DFT results

orthorhombic hafnium tantalum silicide HfTaSi4 (Amm2)
functional: PBEsol
formation energy from the elements: -0.5 eV per atom

trigonal ordered ZrS0.5SeTe0.5 (P3m1)
functional: rVV10
formation energy from the elements: -1.1 eV per atom

Pb2SSe (R-3m)
functional: MACE-MPA-0 (machine-learned potential)
formation energy from the elements: -0.6 eV per atom

trigonal InBAl2P4 (P3m1)
functional: PBE+D3(BJ)
formation energy from the elements: -0.2 eV per atom

HgNO3 (R3m)
functional: PBEsol+D3(BJ)
remark: doubtful: it includes the strain energy of another functional's geometry
formation energy from the elements: -0.3 eV per atom

orthorhombic cesium rubidium platinum sulfide CsRbPt3S4 (Cmcm)
functional: PBEsol
formation energy from the elements: -0.8 eV per atom

cubic copper(I) iodide (Fm-3m)
functional: PBE+D2
formation energy from the elements: -0.1 eV per atom
measured: CuI (F-43m): formation enthalpy = -67.8 kJ/mol (298.15 K)

cubic vanadium aluminum telluride V4AlTe8 (F-43m)
functional: WC
remark: doubtful: it includes the strain energy of another functional's geometry
formation energy from the elements: -0.3 eV per atom

trigonal Sn2CGe (P3m1)
functional: PET-MAD-S 1.6 (machine-learned potential)
formation energy from the elements: 0.6 eV per atom

monoclinic magnesium mercury cobalt oxide MgHg2CoO4 (Cm)
functional: PBEsol
formation energy from the elements: -0.9 eV per atom

cubic Ge3As4 (I-43d)
functional: PBE
remark: doubtful: it includes the strain energy of another functional's geometry
formation energy from the elements: 0.2 eV per atom

ZrSi3CGe3 (Pmm2)
functional: r2SCAN
remark: doubtful: it includes the strain energy of another functional's geometry
formation energy from the elements: 0.1 eV per atom

cubic NaBaTiBiO6 (F-43m)
functional: PBE
formation energy from the elements: -2.0 eV per atom

rhombohedral PdCoNi6 intermetallic (R-3m)
functional: PBEsol
formation energy from the elements: 0.1 eV per atom

NbTiSi4 (F222)
functional: PBEsol
formation energy from the elements: -0.7 eV per atom

Hf3ZrO8 (C2/c)
functional: TPSS
remark: doubtful: it includes the strain energy of another functional's geometry
formation energy from the elements: -3.6 eV per atom